r2SCAN+rVV10 run on amorphous HfO2 with 6.7×10¹⁴ F atoms/cm², ligand transfer F* + NbCl5 → Cl* + NbFCl4, which hands Cl to a top Hf atom (originally bonded to 5 F and 1 O), 1.19 nm² cell (remark: this method missed its lab check on barriers; a higher saddle may lie on the way; a lower path may exist; one patch of a glass that a learned potential made; the barrier may be largely the molecule's release from another site; the ligand ends on another atom; the surface is metastable, as it has a lower form) finished: overall energy barrier, desorption included (largest energy rise from any state to any later state) = 1.48 eV
BEEF-vdW on rescaled rev-vdW-DF2 geometries run on inward diffusion of F at the Al(111) surface, 2.0 F atoms/nm², from its most stable site up to 2.15 Å deep to that 2.15 to 4.3 Å deep (remark: not checked against measurements) finished: overall barrier height excluding zero-point energy = 0.76 eV
ωB97M-V//r2SCAN+rVV10 run on AlN(10-10) with NH2 on every surface Al and H on every surface N, one per atom, reaction N-AlMe(OiPr)* + H → N-AlMe(OCMe2)* + H2 (hydrogen abstraction by a radical; following N-H* + AlMe2(OiPr) → N-AlMe(OiPr)* + CH4; the grafted Al is bonded to one N and one NH2 of the surface), 0.93 nm² cell (remark: not checked against measurements; no saddle was found) finished: overall activation energy, largest rise from any state to a later one, with desorption included = 0.08 eV
r2SCAN+rVV10 on rescaled rev-vdW-DF2 geometries run on hydrogen outdiffusion at the niobium (110) surface, 1.6 H atoms/nm², from its most stable site up to 2.15 Å deep to that on the surface finished: overall barrier height excluding zero-point energy = 0.22 eV
RPBE//r2SCAN+rVV10 run on F-covered Pt(111) (0.9 F atoms per nm² on the terrace), etch step *PtF2 + *F → PtF3(g) (the Pt is an adatom, and takes F from the terrace), 1.07 nm² cell (remark: not checked against measurements; its electronic state is in doubt; the open-shell product is less sure) finished: overall energy barrier, desorption included (largest energy rise from any state to any later state) = 2.22 eV
rev-vdW-DF2//r2SCAN+rVV10 run on (110) NiAl with 6.5 Cl nm⁻² on its terrace, etch step *AlCl + *Cl → AlCl2(g) (the Al is an adatom, and takes Cl from the terrace), 0.92 nm² cell (remark: not checked against measurements; the open-shell product is less sure) finished: overall energy barrier, desorption included (largest energy rise from any state to any later state) = 2.87 eV
rev-vdW-DF2 run on hydrogen outdiffusion at the ruthenium (0001) surface, the most weakly bound atom of an adsorbed layer of 10.5 H atoms/nm² (6 per cell), with the others left on the surface, from its most stable site 2.15 to 4.3 Å deep to that up to 2.15 Å deep (remark: not checked against measurements) finished: overall barrier height excluding zero-point energy = 0.64 eV, zero-point energy (ZPE) contribution to the activation barrier = 0.05 eV, pre-exponential factor at 300 °C = 9e+12 s⁻¹
HSE06-D3(BJ)//r2SCAN+rVV10 run on fluorinated α-Al2O3 (0001) surface with an F coverage of 15.3 nm⁻², ligand transfer F* + Zn(CH3)2 → CH3* + ZnF(CH3), which hands CH3 to a top Al atom (originally bonded to 3 O and 3 F), 1.37 nm² cell (remark: r2SCAN+rVV10 missed its lab check on barriers; a surface atom is also pulled from its site; the product has a lower form) finished: overall energy barrier, desorption included (largest energy rise from any state to any later state) = 3.44 eV
rev-vdW-DF2//r2SCAN+rVV10 run on OH/H-terminated Ge(100)-(2×1), one of each per dimer, with all OH groups on the same side of the dimer row, reaction O-H* + Hf(NMe2)4 → O-Hf(NMe2)3* + HNMe2 (first ligand exchange), 1.28 nm² cell (remark: r2SCAN+rVV10 missed its lab check on barriers; no saddle was found; the barrier from the intact adsorbed state is unknown) finished: overall activation energy, largest rise from any state to a later one, with desorption included = 1.07 eV
HSE06-D3(BJ)//r2SCAN+rVV10 run on Si(111) capped by a monolayer of Cl, one on each topmost Si, etch step (*Si)SiCl3 + *Si-Cl → *Si-*Si + SiCl4(g), where the two that stay were already bonded before the step (SiCl4 leaving, with a neighbour's Cl; once the site has reacted with 2 HCl), 1.15 nm² cell (remark: r2SCAN+rVV10 missed its lab check on barriers; a better way to the gas may need less; includes the strain of a crowded layer) finished: overall energy barrier, desorption included (largest energy rise from any state to any later state) = 0.73 eV
ωB97M-V//r2SCAN+rVV10 run on fluorinated wurtzite ZnO(10-10), with 11.9 F per nm², ligand transfer F* + SOCl2 → Cl* + SOFCl, which hands Cl to a top Zn atom (originally bonded to 4 F and 1 O), 1.34 nm² cell (remark: r2SCAN+rVV10 missed its lab check on barriers; the product has a lower form; the surface is metastable, as it has a lower form) finished: overall energy barrier, desorption included (largest energy rise from any state to any later state) = 0.75 eV
rev-vdW-DF2//r2SCAN+rVV10 run on amorphous SiO2 surface bearing 4.1 OH per square nanometre, etch step (*O)2SiF(OH) + HF(g) + H2O(g) → (*O)SiF2(OH) + *OH + H2O(g) (HF breaking the Si-O back bond, with H2O as the proton's relay), at a site where one Si atom starts bonded to F at 1.59, O at 1.59, O at 1.61, O at 1.63 Å, 1.45 nm² cell (remark: r2SCAN+rVV10 missed its lab check on barriers; a better way to the gas may need less; one patch of a glass that a learned potential made; one site of one small amorphous model; the reference surface relaxed to a lower form; the surface is metastable, as it has a lower form) finished: overall energy barrier, desorption included (largest energy rise from any state to any later state) = 0.90 eV
BEEF-vdW on rescaled rev-vdW-DF2 geometries run on inward hopping of B atoms at the Al3Sc(111) surface with Al/Sc termination, 1.1 B atoms/nm², from its most stable site up to 2.15 Å deep to that 2.15 to 4.3 Å deep (remark: not checked against measurements; a host atom moved far off its site) finished: overall barrier height excluding zero-point energy = 1.90 eV
RPBE//r2SCAN+rVV10 run on amorphous InGaZnO4 with 6.9 OH per nm², reaction O-H* + Ta(NtBu)(NEt2)3 → O-Ta(NtBu)(NEt2)2* + HNEt2 (first ligand exchange), 1.16 nm² cell (remark: r2SCAN+rVV10 missed its lab check on barriers; crowded by its periodic images; includes a rearrangement after desorption; one patch of a glass that a learned potential made) finished: overall activation energy, largest rise from any state to a later one, with desorption included = 1.97 eV
RPBE on rescaled rev-vdW-DF2 geometries run on outward diffusive transport of N at the mixed Al–Ir termination of IrAl(110), 2.0 N atoms/nm², from its most stable site 2.15 to 4.3 Å deep to that up to 2.15 Å deep (remark: not checked against measurements; a whole plane shifted sideways, so it may depend on the slab's size) finished: overall barrier height excluding zero-point energy = 0.34 eV
rev-vdW-DF2 run on outward diffusion of B at the Ru/Si-terminated CsCl-type RuSi(110) surface, 1.4 B atoms/nm², from its most stable site 2.15 to 4.3 Å deep to that up to 2.15 Å deep (remark: not checked against measurements) finished: overall barrier height excluding zero-point energy = 2.22 eV, zero-point energy (ZPE) contribution to the activation barrier = -0.03 eV, pre-exponential factor at 300 °C = 9.1e+12 s⁻¹